compound & symmetry & case & theory & result \\
\hline
CaEu & P-6m2 & - & r²SCAN & volume per atom 43.9 Å³ per atom \\
GaAl4As5 & Imm2 & (100) surface, 4.0 Å film & CHGNet 0.3.0+D3(BJ) (machine-learned potential) & specific surface energy 0.66 J/m² \\